Simulation summary

Within r²SCAN, vacancy-mediated Fe diffusion in nickel disilicide (NiSi2) (space group Fm-3m) (Ni sublattice, paired with V_Ni, rich limits at the elemental references or the onset of spontaneous vacancy formation, other compounds not considered) (remark: this method missed its lab check; diffusion in real samples may be far faster) is found to have a diffusion activation energy at the equilibrium vacancy concentration under Ni-rich conditions of 6.24 eV and a diffusion activation energy at the equilibrium vacancy concentration under Si-rich conditions of 5.90 eV.
Within optB86b-vdW on r2SCAN geometries, vacancy-mediated Ag diffusion in Ni2Al3 (space group P-3m1) (Ni sublattice, paired with V_Ni, rich limits at the elemental references or the onset of spontaneous vacancy formation, other compounds not considered) (remark: the same calculation in r2SCAN missed its lab check; the whole cell distorts, so it may depend on the cell's size; an upper bound; diffusion in real samples may be far faster) is found to have a diffusion activation energy at the equilibrium vacancy concentration under Ni-rich conditions of 4.47 eV and a diffusion activation energy at the equilibrium vacancy concentration under Al-rich conditions of 2.92 eV.
Within RPBE on r2SCAN geometries, vacancy-mediated Be diffusion in nickel monoaluminide (NiAl) (space group Pm-3m) (Al sublattice, paired with V_Al, rich limits at the elemental references or the onset of spontaneous vacancy formation, other compounds not considered) (remark: the same calculation in r2SCAN missed its lab check; an upper bound; diffusion in real samples may be far faster) is found to have a diffusion activation energy at the equilibrium vacancy concentration under Ni-rich conditions of 2.57 eV and a diffusion activation energy at the equilibrium vacancy concentration under Al-rich conditions of 3.61 eV.
Within r²SCAN, vacancy-mediated Y diffusion in RuTi (space group Pm-3m) (Y on an Ru site next to an Ru vacancy, the lowest-energy complex having Y shifted to Ti's site, μ limits set by elemental references or spontaneous vacancies, other phases excluded) (remark: this method missed its lab check; a structure wasn't relaxed in its final electronic state; may not be converged with the cell's size; an upper bound; diffusion in real samples may be far faster) is found to have a diffusion activation energy at the equilibrium vacancy concentration under Ru-rich conditions of 6.05 eV and a diffusion activation energy at the equilibrium vacancy concentration under Ti-rich conditions of 4.35 eV.